Calculated properties

* W on Si's site near the interface of SiO2 on Si(001) (model 3), 1.4 Å into the amorphous SiO2 from interface 2, at a site bonded to 4 O: r2SCAN meta-GGA (remark: one site in one model; one charge is only metastable; includes a wider rearrangement of the stack; the same calculation in HSE06 missed its lab check) thermodynamic charge-state transition energy (0/-1) from the top of the silicon valence band 1.47 eV
* silicon monovacancy near the interface of HfSiO4 with the (001) face of silicon, Si region, 1.8 Å from its upper (001) boundary with HfSiO4 (interface no. 1), 4 Si in the site's first coordination shell: TASK (remark: one site in one model; the defect moves or rebonds away from this site; includes a wider rearrangement of the stack; the same calculation in HSE06 missed its lab check) thermodynamic charge-state transition energy (+1/0) from the top of the silicon valence band 0.53 eV
* silicon monovacancy near the interface of Al2O3 with the (001) face of silicon, 0.2 Å into the Si from interface 1, the upper (001) face of Si against Al2O3, at a site bonded to 2 O + 2 Si: HISS (remark: one site in one model; one charge is only metastable; includes a wider rearrangement of the stack; the carrier is trapped on other atoms nearby; its rebonding leaves an atom further out short of a bond; the same calculation in HSE06 missed its lab check) thermodynamic charge-state transition energy (0/-2) from the top of the silicon valence band 1.89 eV
* O vacancy near the Si4O5N2-on-Si(001) interface after F addition to the defect, 1.5 Å into the a-Si4O5N2 from interface 1: TASK (remark: one site in one model; a metastable level in HSE06; the passivant doesn't stay bonded at the defect; its rebonding leaves an atom further out short of a bond; the same calculation in HSE06 missed its lab check) thermodynamic charge-state transition energy (0/-1) from the top of the silicon valence band 0.17 eV
* H interstitial near the HfO2–Si(001) interface, 0.1 Å into the amorphous HfO2 from interface 2, the lower (001) face of Si against HfO2, bonded to 1 O at charge +1, bonded to 1 H at charge -1: HISS (remark: one site in one model; one charge is only metastable; its rebonding leaves an atom further out short of a bond; its depth differs with its charge; the same calculation in HSE06 missed its lab check) thermodynamic charge-state transition energy (+1/0) from the top of the silicon valence band 1.72 eV
* V_Si-3H complex near the Si3N4/Si(001) interface, distance from interface 1 into the Si: 3.8 Å: TASK (remark: one site in one model; the same calculation in HSE06 missed its lab check) thermodynamic charge-state transition energy (0/-1) from the top of the silicon valence band 0.74 eV